Computed values

HSE06 on r2SCAN geometries run on non-crystalline In-Ga oxide of metal composition In:Ga = 3:1, Ga atom (bonded to 5 O; 2.79 Å from the defect) at interstitial H (charge -1; as a hydroxyl; nearest metals In at 2.6 Å, In at 2.6 Å, In at 2.7 Å, Ga at 2.8 Å and Ga at 2.9 Å) (remark: such values missed their lab check; a learned potential made the glass; it may ionize in a larger cell; metals trap two of the electrons, and in HSE06 such forms are almost never as stable as charge +1) finished: C_Q (e²qQ/h) of ⁷¹Ga = 11.0 MHz